Simulation summary

Crystal, Symmetry, Method, Vibrationally corrected r²SCAN volume at 300 K [Å³ per atom]
Hg3BeSe4, I-42m, "r2SCAN, at 300 K with vibrations", 25.96